Simulation summary

Tl4RhCs3 [Cccm, No. 66] by DFT (r2SCAN) → formation energy -0.1 eV/atom
CaFrI3 [Cmcm, No. 63] by r²SCAN+rVV10 → density 4.87 g/cm³, energy above competing phases 7 meV/atom
alpha-MgH2 [P42/mnm, No. 136] by derived from G0W0@HSE06 → widening of HSE06's gap by G0W0 1.70 eV
Li3Ni4TiO8 [C2/m] by DFT (r2SCAN) → net magnetic moment 0.2 μB/atom